Simulation summary

Formula, Space group, Method, Lattice constant a [Å], Unit-cell edge length c [Å], ρ [g/cm^3], Average distance from each atom to its closest neighbor [Å], Smallest first-neighbour distance of carbon [Å], Distance from carbon to the furthest atom in its first coordination sphere [Å]
Ca2Ni6SnC, R-3m, r²SCAN, 5.345, 18.19, 6.232, 2.147, 1.883, 1.883